Computed values

Formula	Space group	System	Functional	Result
Ba3Se2O9	P63/mmc	-	r²SCAN	formation enthalpy -1.90 eV/atom
hexagonal Sr3Co(CN)3	P63/m, hexagonal	-	r2SCAN+rVV10	rigidity modulus 29 GPa; modulus of elasticity 75 GPa
orthorhombic PbGa2O4	Ama2, orthorhombic	neutral missing O atom	HSE06	change in net magnetic moment per vacancy 0.00 μ_B
Mg2CdZnSe4	I-42m	-	HSE06	theoretical bandgap energy 2.65 eV
orthorhombic ZnInAsSe	Pmn21, orthorhombic	-	HSE06	theoretical bandgap energy 1.05 eV
orthorhombic FeIr2	Immm, orthorhombic	isolated Zr solute atom	r²SCAN	ΔH_sol(Zr) -1.63 eV; E_sol(Zr) at the solubility limit 1.49 eV; Zr impurity relaxation volume Ω_rel 6.8 Å3
monoclinic Nd2OsSi2	C2/m, monoclinic	-	r²SCAN	ρ 8.22 g/cc; E_hull (compound itself excluded from the hull) 0 meV atom⁻¹; electronic DOS g(EF) 0.50 per eV per atom
rhombohedral Ra4CaHf5O15	R-3m, rhombohedral	-	r²SCAN	rigidity modulus 103 GPa; modulus of elasticity 258 GPa
rhombohedral HfNbC2(10-14) slab	R-3m, rhombohedral	-	RPBE	O adsorption energy (RPBE) 0.24 eV
Rb3K3Se2S4	P-62m	-	r2SCAN+rVV10	formation enthalpy -1.11 eV/atom
triclinic YWN2	P-1, triclinic	-	r²SCAN	formation enthalpy -1.05 eV/atom
monoclinic Cu3POSe3	Cm, monoclinic	Sb-on-Se substitution	the study of a defect (r2SCAN, against HSE06's band edges)	ΔHf of the defect at EF = E_VBM + Eg/2 in its most favorable growth limit 1.74 eV; mid-gap defect formation energy minimised over sites and allowed chemical potentials 1.74 eV
hexagonal HoPd2Al3(10-10) slab	P6/mmm, hexagonal	-	the study of adsorption in BEEF-vdW (on RPBE's structures)	standard deviation of the hydrogen adsorption energy over the BEEF-vdW ensemble 0.14 eV; σ(E_ads) of CO from the BEEF-vdW ensemble 0.49 eV; Bayesian error estimate (BEEF-vdW) for the difference in hydrogen and CO adsorption energies 0.39 eV
monoclinic CuGaOS	P21/c, monoclinic	Ag interstitial defect	the study of a defect (r2SCAN, against HSE06's band edges)	ΔHf of the defect at EF = E_VBM + Eg/2 in its most favorable growth limit 1.05 eV; interstitial formation energy at mid-gap (elemental reference) 1.05 eV
rhombohedral TlBiO3	R-3, rhombohedral	-	r²SCAN	total magnetic moment per atom 0.00 Bohr magnetons per atom
tetragonal CaLa2Sb2	I4/mmm, tetragonal	-	r2SCAN+rVV10	atomic volume 33.2 Å³ per atom